LDA predicts that Th2As2SeS (space group P21/m) (at 3 GPa) has a DOS near EF (about ±0.4 eV) of 0.383 states/eV per atom.

rev-vdW-DF2 predicts that MoTe2 (space group Pa-3) has a DOS near EF (about ±0.4 eV) of 0.682 states/eV per atom, a spin polarization ratio near the Fermi energy of -42.64 %, a maximum site-projected spin moment of 1.735 μ_B and an E − E(P21/m) of 359.1 meV/atom.

PBEsol gives HfZr3N4 (space group P-3m1) (P-3m1 order with 12% unlike pairs) a DOS near EF (about ±0.4 eV) of 0.259 states/eV per atom and an energy measured from that of the P-3m1 ordering with an unlike-pair fraction of 25% of 0.650 meV/atom.

revTPSS gives Ta2W2Se7Te (space group P1) (+2.4% uniaxial strain along [001]) (remark: doubtful) a DOS near EF (about ±0.4 eV) of 0.476 states/eV per atom.

rev-vdW-DF2 predicts that W3ReS4Se4 (space group P3m1) has a DOS near EF (about ±0.4 eV) of 0.244 states/eV per atom.

PBEsol gives Cu3O2Se (space group P-6m2) (at 5 GPa) (remark: doubtful) a DOS near EF (about ±0.4 eV) of 0.505 states/eV per atom.

PBEsol predicts that B2 MgSc (space group Pm-3m) (started as Pmma) has a DOS near EF (about ±0.4 eV) of 1.106 states/eV per atom and a total energy with respect to the CuPt structure type of -57.32 meV/atom.

LDA predicts that LiCo6P4 (space group P-6m2) has a DOS near EF (about ±0.4 eV) of 0.596 states/eV per atom.

PBEsol predicts that TiMoGe4 (space group P2/c) (on the lattice of TiMoSi4) has a DOS near EF (about ±0.4 eV) of 0.429 states/eV per atom.

r2SCAN gives HfTaNb4N6 (space group Pm) a DOS near EF (about ±0.4 eV) of 0.271 states/eV per atom.

PBEsol gives Ti2NbAlC2 (space group P3m1) (at 6 GPa) a DOS near EF (about ±0.4 eV) of 0.323 states/eV per atom.

PBE+D3(BJ) predicts that ScBP2 (space group P3m1) (on the lattice of AlBP2) has a DOS near EF (about ±0.4 eV) of 0.420 states/eV per atom.